Simulation summary

Q: What does DFT-r2SCAN give for an O atom (bonded to 3 In and 1 Zn; 3.75 Å from the defect) at interstitial H (charge +1; as a hydroxyl; nearest metals In at 2.5 Å, In at 2.7 Å, In at 2.7 Å, Ga at 2.7 Å and Ga at 2.8 Å) in amorphous InGaZnO₄ (remark: not checked against measurements; a learned potential made the glass; without the cell's charged background, about 0.2 eV higher per unit of positive charge; with the core hole its sign may differ)?
A: The O 1s binding energy shift in the initial-state approximation, relative to the O mean in the pristine film is -0.26 eV and the O 1s binding energy shift in the initial-state approximation, relative to the same atom without the defect is 0.04 eV.

Task: estimate the PBEsol + harmonic transition-state theory on rescaled r2SCAN geometries and vibrations result for Oᵢ diffusion in NiAl intermetallic (Pm3̄m) (P_O₂ = 1 bar, hypothetical dilute solution with compound formation suppressed) (remark: not checked against measurements; rough, as the barrier is comparable to kT; beyond the dilute limit, so only a formal value).
Answer: log10 P (permeability in atoms/m/s, T = 100 °C) 24.4, log10 P (permeability in atoms/m/s, T = 400 °C) 21.4 and log10 P (permeability in atoms/m/s, T = 800 °C) 20.0

Task: estimate the r2SCAN-D4//ωB97X-D3(BJ) result for the gas-phase ion-pair formation e⁻ + SeH(OtBu) → Se(OtBu)⁺ + H⁻ + e⁻ (remark: not checked against measurements).
Answer: E_th (thermochemical, 0 K) 10.24 eV

Task: estimate the r2SCAN+rVV10 result for bis(cyclopentadienyl)dimethylhafnium adsorbed on TiN(111) covered by a complete O layer continuing the N sublattice, with H on one third of the O atoms (supercell area of 0.93 nm²).
Answer: change in the cell's dipole moment on adsorption (positive if its positive end points outward) 0.01 e Å, ΔWF upon adsorption -0.02 eV, zero-point energy (ZPE) contribution to the adsorption energy 0.05 eV and ΔS_ads^harm at 250 °C, 1 bar -196 J/(mol K)

Q: What does r2SCAN-D4//ωB97X-D3(BJ) give for the gas-phase dissociative ionization e⁻ + GaMe(hfac) → Ga(hfac)⁺ + CH3 + 2 e⁻ (hfac: hexafluoroacetylacetonato) (remark: not checked against measurements)?
A: The E_th (thermochemical, 0 K) is 10.31 eV.

Q: What does ωB97M-V//ωB97X-D3(BJ) give for the gas-phase dissociation BFBr2⁺ → BBr2 + F⁺ (remark: not checked against measurements)?
A: The 0 K dissociation energy is 13.84 eV.

Task: estimate the r2SCAN+rVV10 result for the reaction Ru(EtCp)2 → C14H17Ru* + H* (by C-H scission; Ru(EtCp)2 = bis(ethylcyclopentadienyl)ruthenium) at a full inhibitor layer of N,N-dimethylaniline (bound by PhNMe2 → C8H10N* + ½ H2; 1.9 per nm²), less one molecule per cell, on Ru (0001), bare (supercell area of 1.57 nm²) (remark: not checked against measurements).
Answer: reaction energy from the separated reactants to the adsorbed products -1.97 eV

Q: What does RPBE ΔSCF on r2SCAN+rVV10 geometries give for a C atom (bonded to H, O and 2 C) of gaseous isopropoxodimethylaluminium (AlMe2(OiPr)) (isolated molecule) (remark: its lab check passed, but lacked some of these elements)?
A: The carbon 1s ionisation energy referred to the vacuum level and calibrated against one measured line is 291.79 eV and the shift in C 1s core ionisation energy relative to carbon attached to 4 H in CH₄ gas is 0.95 eV.

Task: estimate the DFT-PBEsol result for the band of the antisymmetric C-H stretch of CH3 bonded to C (4 modes per cell) at the reacting site after the step O-H* + Hf(MeCp)2Me(OMe) → O-Hf(MeCp)2(OMe)* + CH4 on hydroxylated α-Al₂O₃(0001) with a bridging OH density of 15.3 nm⁻² (simulation cell of 1.4 nm²) (remark: not checked against measurements; the product may have lower forms).
Answer: IR band intensity per simulation cell (electric field along the surface normal) 17 km/mol

Task: estimate the r2SCAN ΔSCF on r2SCAN+rVV10 geometries result for a C atom (in a molecule with no bond to the surface; bonded to 2 H, O and C) of intact adsorbed SiMe3(OEt) on hydroxylated α-cristobalite SiO₂(101) (single silanols, 4.9 OH/nm²) (adsorbed at an areal density of 0.61/nm²) (remark: its lab check passed, but had no case like this).
Answer: C 1s core-electron binding energy (CEBE) from the adsorbate-free substrate's vacuum level on a scale anchored to one measured line 292.08 eV

Q: What does transition-state theory on rev-vdW-DF2//r2SCAN+rVV10 give for the reaction BuSH → SBu* + H* (by S-H scission, opening one of the surface's Si-N bonds; BuSH = butanethiol) on non-crystalline Si₃N₄ with 4.3 surface NH₂ and 4.3 surface NH per square nanometer (lateral cell area 1.16 nm², under 10 Pa of gas) (remark: this method missed its lab check on sticking probabilities; its edge-sharing tetrahedra may be unusually reactive; one patch of a glass that a learned potential made; the product can fall back, so it assumes a further step that takes 1 s; the slab has a lower form; with estimated vibrations)?
A: The log₁₀ of the net reaction rate per surface site (s⁻¹) at 150 °C, side reactions ignored is -7.5, the log₁₀ of the net reaction rate per surface site (s⁻¹) at 250 °C, side reactions ignored is -8.8, the log₁₀ of the net reaction rate per surface site (s⁻¹) at 350 °C, side reactions ignored is -9.7 and the log₁₀ of the net reaction rate per surface site (s⁻¹) at 450 °C, side reactions ignored is -10.3.

Task: estimate the LAK + Boltzmann transport with a constant mean free path result for L12 Al3Lu (Pm-3m) (r2SCAN structure) (remark: the same calculation in r2SCAN missed its lab check).
Answer: ordinary Hall effect (OHE) coefficient at 295 K (weak field, negative for electrons) -0.579 ×10⁻¹⁰ m³/C

Task: estimate the r2SCAN+rVV10 with PBEsol's Born charges and ε∞ result for anatase TiO₂ co-doped with 1 Bi and 1 Ta on Ti sites per 8 formula units (stress-free P1 cell, most stable atomic arrangement found, axes from the ideal anatase lattice (a ≤ b), evaluated for a single domain at 0 K with strain clamped) (remark: this method missed its lab check; the cell is polar, so this may be a frozen ferroelectric's response).
Answer: smallest principal value of the zero-frequency dielectric tensor 25.4, middle eigenvalue of ε_static 48.8 and static dielectric constant ε_s (largest principal component) 55.2

Task: estimate the scalar-relativistic PBE0 result for the isolated neutral Be–As diatomic system (lowest electronic state found, relative to the separated-atom limit) (remark: not checked against measurements).
Answer: interaction energy ΔE_int at 0.35 Å 773.6 eV, interaction energy ΔE_int at 0.4 Å 566.0 eV, interaction energy ΔE_int at 0.45 Å 418.3 eV, interaction energy ΔE_int at 0.5 Å 309.9 eV, interaction energy ΔE_int at 0.6 Å 174.4 eV and interaction energy ΔE_int at 0.7 Å 103.6 eV

Task: estimate the BEEF-vdW on rev-vdW-DF2 geometries result for an ordered monolayer of the thiol C18H38S (R-SH → RS* + ½ H2, R = octadecyl) on bare (111)-oriented gold surface (packing density 5.49 molecules/nm², 2 per supercell) (remark: not checked against measurements; without the herringbone reconstruction).
Answer: work function of the bare surface 5.37 eV

Task: estimate the HSE06 ΔSCF on r2SCAN+rVV10 geometries result for a C atom (bonded to 3 H and N; one of 6 alike) of intact adsorbed HfCp(NMe2)3 on hydroxylated monoclinic HfO2(-111), with 2.3 terminal OH and 2.3 bridging OH per nm² (coverage 0.76 per nm²) (remark: its lab check passed, but had no case like this).
Answer: C 1s core-electron binding energy (CEBE) from the adsorbate-free substrate's vacuum level on a scale anchored to one measured line 290.57 eV

Task: estimate the PBEsol ΔSCF on r2SCAN geometries result for an O atom (bonded to 2 Al at 1.76 to 1.79 Å and 1 Ti at 2.18 Å; 2.1 Å into the amorphous Al2O3 from the electrode's outer plane) in a stack of amorphous Al₂O₃ capacitor with TiN(001) electrodes (remark: atoms' shifts narrowly missed their lab check; one small model of the interface; the stack has a lower, rebuilt form; the shift's zero is unsure by a few tenths of an eV).
Answer: O 1s binding energy shift relative to the average in amorphous Al₂O₃ at 3 to 5.5 Å from the metal -1.44 eV, initial-state O 1s CLS relative to the average line 3 to 5.5 Å into the amorphous Al₂O₃ from the metal -0.80 eV and final-state screening component of the O 1s XPS shift relative to the mean line 3–5.5 Å into the amorphous Al₂O₃ from the metal -0.64 eV

Q: What does HSE06 on r2SCAN geometries give for hexagonal SiC (4H, P6₃mc) with 1.3×10²¹ P atoms/cm³ occupying 2.78% of the Si positions (ordered neutral k-site dopants, 4 C neighbors, undoped-host lattice (r2SCAN), site sym. 3m, w/o SOC) (remark: not checked against measurements; another form is close in energy, and other methods may prefer it; the Fermi level is uncertain)?
A: The Fermi energy E_F above the conduction-band minimum (CBM) is 0.362 eV.

Q: What does PBE0-D3(BJ) give for the gas-phase reaction Ti(OMe)4(py) → Ti(OMe)4 + pyridine (py: pyridine)?
A: The d_reactant(Ti-N), leaving ligand is 2.362 angstrom, the Wiberg-Mayer bond order to the leaving group (total) is 0.23, the relaxed force constant of the breaking bond is 57 N/m, the q_Bader(leaving ligand) in the reactant is 0.06 e and the bond snapping energy (electronic, unrelaxed fragments) is 90 kJ/mol.

Task: estimate the DFT-r2SCAN result for fcc Rh Σ11 (113)[11̄0] symmetric tilt grain boundary containing Zn solute (1 solute atom per 0.84 nm²) (remark: not checked against measurements).
Answer: FS segregation energy with the solute in its most stable site on either fracture surface, substitutional site in bulk Rh as zero (negative = bound) -0.68 eV

Task: estimate the rev-vdW-DF2 result for adsorbed CH₃N(CH)CH₂CN(CH)CH₃ on Co(0001).
Answer: d(C_ads–Co_surf), shortest 1.89 angstrom, d(N_ads–Co_surf), shortest 2.06 angstrom, d_max(C-N) within the adsorbate 1.48 angstrom and C-C bond length of the adsorbed species 1.52 angstrom

Task: estimate the LC-ωPBE-D3(BJ)/SMD//B3LYP-D4 with no outer waters and a literature proton hydration energy result for the reaction [Zr(OH)₄(H₂O)₂] + Cl⁻ + H⁺ ⇌ [ZrCl(OH)₃(H₂O)₂] + H₂O in aqueous solution (remark: not checked against measurements, and ωB97M-V/SMD's mean absolute error on binding constants is 8.1 log units).
Answer: decimal logarithm of the equilibrium constant K at 25 °C 13.0

Task: estimate the DFT-r2SCAN result for a vacant Si site near the boundary between HfO₂ and a Si(001) substrate (in Si, 3.1 Å from interface 1 (upper Si(001) face in contact with HfO₂), site coordinated by 4 Si) (remark: one site in one model; one charge is only metastable; the same calculation in HSE06 missed its lab check).
Answer: thermodynamic transition level ε(-1/-2) relative to the Si valence band maximum 0.78 eV

Task: estimate the r2SCAN+rVV10 result for an aluminum interstitial in GeAsSe (Pnna) (remark: this charge state isn't settled).
Answer: QTAIM charge of the Al atom with the defect in the +3 charge state 2.20 e, QTAIM charge of the Al atom with the defect in the +1 charge state 1.90 e, QTAIM charge of the Al atom with the defect in the -1 charge state 2.01 e and QTAIM charge of the Al atom with the defect in the -3 charge state 1.58 e